DFT results

LaAuZn₄ (Cmcm, No. 63) | r²SCAN | states at the Fermi level 0.55 per eV per atom
HfVRh₆ (P4/mmm, No. 123) | r²SCAN | states at the Fermi level 0.60 per eV per atom